Formula; Case; Functional; Remark; Largest kinetic energy acquired by a recoiling F atom of the target [eV]
rearranged form of amorphous SiO2 with F; one impact of a neutral 5 eV F atom, incident along the normal, aimed at a point 0.1 Å from the highest Si atom, on a line that passes 0.89 Å from F 0.8 Å above the top and 0.10 Å from Si 0.4 Å below the top, slab at 0 K; r²SCAN molecular dynamics; "one trajectory, not a mean; a learned potential made the glass"; 2.56